First-principles data

r2SCAN shifted to the HSE06 gap run on Mg2InIrO6 in R3 finished: long-wavelength index of refraction = 2.58, high-frequency dielectric constant = 6.63, refractive index at a wavelength of 589 nm = 1.73, long-wavelength refractive-index anisotropy = 0.238, optical anisotropy Δn (589 nm) = 1.308, direct-transition absorption onset at α = 1 × 10⁴ cm⁻¹ = 1.55 eV
r2SCAN+rVV10 shifted to the HSE06 gap run on C8H6BrCl3O in P-1 finished: long-wavelength index of refraction = 1.80, high-frequency dielectric constant = 3.23, refractive index at a wavelength of 589 nm = 1.84, long-wavelength refractive-index anisotropy = 0.305, optical anisotropy Δn (589 nm) = 0.341, Abbe no. = 26
r2SCAN shifted to the HSE06 gap run on LiTlZnSe2 in C2/m finished: long-wavelength index of refraction = 2.62, high-frequency dielectric constant = 6.87, refractive index at a wavelength of 589 nm = 2.91, long-wavelength refractive-index anisotropy = 0.162, optical anisotropy Δn (589 nm) = 0.259, direct-transition absorption onset at α = 1 × 10⁴ cm⁻¹ = 2.45 eV
r2SCAN shifted to the HSE06 gap with spin–orbit coupling run on PbAl2Sb2O7 in R32 finished: long-wavelength index of refraction = 1.96, high-frequency dielectric constant = 3.84, refractive index at a wavelength of 589 nm = 2.02, long-wavelength refractive-index anisotropy = 0.073, optical anisotropy Δn (589 nm) = 0.083, Abbe no. = 21
r2SCAN+U shifted to the HSE06 gap run on Cs2TlUCl8 in P2/m finished: long-wavelength index of refraction = 1.73, high-frequency dielectric constant = 3.00, refractive index at a wavelength of 589 nm = 1.81, long-wavelength refractive-index anisotropy = 0.054, optical anisotropy Δn (589 nm) = 0.027, direct-transition absorption onset at α = 1 × 10⁴ cm⁻¹ = 1.63 eV
r2SCAN+rVV10 shifted to the HSE06 gap run on yttrium sesquibromide in C2/m finished: long-wavelength index of refraction = 2.73, high-frequency dielectric constant = 7.48, refractive index at a wavelength of 589 nm = 3.09, long-wavelength refractive-index anisotropy = 0.243, optical anisotropy Δn (589 nm) = 2.264, direct-transition absorption onset at α = 1 × 10⁴ cm⁻¹ = 1.29 eV
r2SCAN shifted to the HSE06 gap run on TlPaGeO5 in C2/c finished: long-wavelength index of refraction = 1.96, high-frequency dielectric constant = 3.86, refractive index at a wavelength of 589 nm = 2.01, long-wavelength refractive-index anisotropy = 0.031, optical anisotropy Δn (589 nm) = 0.032, Abbe no. = 31
r2SCAN shifted to the HSE06 gap run on Ba6ThO8 in Fm-3m finished: long-wavelength index of refraction = 1.86, high-frequency dielectric constant = 3.45, refractive index at a wavelength of 589 nm = 1.89, Abbe no. = 33, direct-transition absorption onset at α = 1 × 10⁴ cm⁻¹ = 4.34 eV, computed onset–gap separation (E_onset − E_gap) = 0.25 eV
r2SCAN+rVV10 shifted to the HSE06 gap run on CaSeO3·6H2O in R3 finished: long-wavelength index of refraction = 1.55, high-frequency dielectric constant = 2.40, refractive index at a wavelength of 589 nm = 1.57, long-wavelength refractive-index anisotropy = 0.060, optical anisotropy Δn (589 nm) = 0.063, Abbe no. = 55
r2SCAN shifted to the HSE06 gap run on RbGeB3O7 in Pna2_1 finished: long-wavelength index of refraction = 1.57, high-frequency dielectric constant = 2.45, refractive index at a wavelength of 589 nm = 1.58, long-wavelength refractive-index anisotropy = 0.017, optical anisotropy Δn (589 nm) = 0.018, Abbe no. = 75
r2SCAN+rVV10 shifted to the HSE06 gap run on Y6RuCl10 in P-1 finished: long-wavelength index of refraction = 2.55, high-frequency dielectric constant = 6.49, refractive index at a wavelength of 589 nm = 2.57, long-wavelength refractive-index anisotropy = 0.222, optical anisotropy Δn (589 nm) = 0.295, direct-transition absorption onset at α = 1 × 10⁴ cm⁻¹ = 0.79 eV
r2SCAN+rVV10 shifted to the HSE06 gap run on C14H8O2 in P2_1/c finished: long-wavelength index of refraction = 2.03, high-frequency dielectric constant = 4.12, refractive index at a wavelength of 589 nm = 2.21, long-wavelength refractive-index anisotropy = 0.620, optical anisotropy Δn (589 nm) = 0.806, Abbe no. = 5.2